Task: estimate the r²SCAN result for HfCuSi (Pnma).
Answer: calculated band gap 0.00 eV

Q: What does GGA-PBEsol give for Zr7Zn (C2)?
A: The calculated band gap is 0.00 eV.

Task: estimate the HSE result for Na3Sm2(BO3)3 (Ama2) (remark: 4f levels left out).
Answer: calculated band gap 5.63 eV

Task: estimate the GGA-PBEsol result for SrMg4Ga3 (P4/mmm).
Answer: E_form -0.26 eV/atom

Task: estimate the PBEsol, Reuss's bound at 300 K result for Pa2Os3Al9 (Cmcm).
Answer: PBEsol Reuss bulk modulus KR at 300 K 149.6 GPa

Task: estimate the r2SCAN+rVV10 result for CuAl2Se3Br2 (P-3m1).
Answer: calculated band gap 0.00 eV

Task: estimate the r²SCAN result for CeCo2B2C (I4/mmm).
Answer: magnetization M 0.00 μB/atom

Q: What does r²SCAN give for Y5Pt4 (Pnma)?
A: The √⟨v_F²⟩ is 2.13 10⁵ m/s.

Q: What does r²SCAN give for Sc3MnC4 (Immm)?
A: The ρ_calc is 4.33 g/cm³, the energy relative to competing phases is -32 meV/atom, the E_coh is 6.28 eV/atom and the N(EF) is 0.25 per eV per atom.

Task: estimate the r²SCAN result for Sr5Hg7Ti12O36 (P-1).
Answer: ρ_calc 7.14 g/cm³, energy relative to competing phases 39 meV/atom and E_coh 5.50 eV/atom

Task: estimate the a calculation of effective masses (r2SCAN on HSE06's structure, without spin-orbit coupling) result for Tl3OCl (P6_3/mmc).
Answer: direction-averaged hole mass 0.60 m₀, electron density-of-states effective mass 0.97 m₀, m*e along the lightest axis 0.25 m₀, maximum directional electron effective mass 1.75 m₀, energy separation to the next conduction band at the CBM 0.43 eV and hole DOS mass 1.56 m₀

Task: estimate the r²SCAN result for NbMoBeB2 (Cmcm).
Answer: calculated band gap 0.00 eV

Task: estimate the r2SCAN+rVV10 result for CaAl2Si2 (P-3m1).
Answer: Al EFG Vzz 0.39 10²¹ V/m², EFG asymmetry parameter η at Al 0.00, ²⁷Al NQR frequency (±3/2 ↔ ±5/2) 0.41 MHz and CQ(²⁷Al) 1.37 MHz

Task: estimate the r²SCAN result for Ra2LuTaO6 (Fm-3m).
Answer: effective mass of electrons 0.69 m₀

Q: What does r²SCAN give for LiPbF3 (R-3c)?
A: The magnetization M is 0.00 μB/atom.

Task: estimate the r2SCAN+rVV10 result for IrTeI (Pmmn).
Answer: ρ_calc 8.66 g/cm³, energy relative to competing phases 35 meV/atom, E_coh 4.07 eV/atom and N(EF) 0.13 per eV per atom